Simulation summary

| Crystal | Symmetry | System | Method | Remark | Result |
|---|---|---|---|---|---|
| Co4Ge6Zr(001) surface | I-42m | t_film = 4.3 Å | DFT-r2SCAN | - | surface energy σ 1.56 J/m2 |
| Ga6AlN7 | R3m | Ge substituting for Ga (site 5 of 6), 16.7% Ge | DFT-HSE06 | doubtful | calculated largest Eg near the Fermi energy 1.384 eV |
| PSeTi(100) surface | Immm | t_film = 10.0 Å | DFT-r2SCAN | - | work function φ 4.92 eV |
| ordered Ga0.2Al0.8P0.2Sb0.8(100) surface | Imm2 | t_film = 6.4 Å | HISS | - | calculated band gap 0.87 eV |